Calculated properties

Compound; Case; Theory; Remark; Result
diamond-cubic Ge; carbon-nitrogen pair (CGe–NGe), at the measured lattice, charge -1, atom: C with 3 Ge at 1.94 Å, part of the defect; DFT-r2SCAN; -; net Bader charge on C in the ground state -1.25 e
an O vacancy with added H near the interface of amorphous Al2O3 on amorphous In3GaZn2O8; 2.6 Å into the amorphous In3GaZn2O8 from interface 1; DFT-HSE06; "one site in one model; one charge is only metastable; the passivant doesn't stay bonded at the defect; includes a wider rearrangement of the stack; its depth differs with its charge; this method missed its lab check"; (+3/+2) charge transition level above the VBM of amorphous In3GaZn2O8 3.30 eV
tetragonal KNbO3(001) thin film (space group P4mm) with gold (001) top and bottom electrodes shorted together; 17 cation planes thick, ending in NbO2, fcc Au strained to fit the film, abrupt single-domain model; RPBE on r2SCAN+rVV10 geometries; "the same calculation in HSE06 missed its lab check; sensitive to the k-mesh; carriers spilled into the film in r2SCAN+rVV10, so barriers and fields reflect a pinned band edge, not the interface"; "electron SBH at the interface on the tail side of the polarization vector -0.32 eV; Φn (P pointing toward the interface) -0.35 eV; hole Schottky barrier height with polarization pointing away from the interface 1.95 eV; hole injection barrier at the electrode to which the polarization points 1.98 eV"
monoclinic Ga2O3; copper atom occupying a gallium lattice site (CuGa), 6-coordinate Ga site, mean Ga–O bond length 2.00 Å, spin-only moments 2 μB (charge 0) and 1 μB (charge -1); DFT-r2SCAN; "the host also self-traps holes; such energies were too low in their lab check"; "vertical optical emission energy, defect to valence band, charge -1 before capture 0.97 eV; vertical optical ionization energy, hole to the valence band, initial charge state 0 2.68 eV"
clean Si(111)-2×2 with adatoms; band of the umbrella of SiH3 bonded to Si (2 modes per cell) at the reacting site after the step Si2H6(g) → SiH3* + SiH3* (at an adatom and the nearest rest atom (bare Si and bare Si)), 1.5 nm² per periodic cell; rev-vdW-DF2; the product may have lower forms; mean harmonic wavenumber weighted by IR intensity 834 cm⁻¹
initially bare Al(110), after adsorbing 26.7 F per nm²; reaction HF(g) → F(surface) + 1/2 H2(g), 0.90 nm² cell; rev-vdW-DF2//r2SCAN+rVV10; "r2SCAN+rVV10 missed its lab check; a rebuilt layer, which a real surface needn't reach"; integral reaction energy at this coverage, averaged from zero coverage -1.98 eV
a free-standing (-111) film of 5 cation layers cut from monoclinic (P21/c) ZrO2; in-plane lattice relaxed, with areas as cut, bare; one-shot HSE06 on r2SCAN+rVV10 orbitals and geometries; "not checked against measurements; the k-mesh can miss a band edge"; electron affinity (EA) based on the bulk conduction band edge, averaged over the top and bottom surfaces 2.58 eV
gaseous ZnEt(NiPr2)⁻; doublet, anion of: (diisopropylamido)(ethyl)zinc; ωB97X-D3(BJ); the ion is at best metastable; "stockholder (Hirshfeld) charge on Zn 0.07 e; ethyl ligand charge (Hirshfeld) -0.44 e; Hirshfeld charge on the diisopropylamido ligand -0.63 e; spin population (Hirshfeld) of the zinc atom 0.63; Hirshfeld spin population on the ethyl ligand 0.15; Hirshfeld spin population on the diisopropylamido ligand 0.22"